First-principles data

When HfAg2Rb2Te4 (#21) is calculated with r2SCAN+rVV10, the electron effective mass m_e* along the a direction is 0.42 m_0, the electron effective mass along c is 0.57 m_0 and the effective electron mass in the b direction is 0.86 m_0. We ran r2SCAN+rVV10 on CuCs2Cl5 (#107) and found that its m_e* in the ab plane is 5.3 m_0.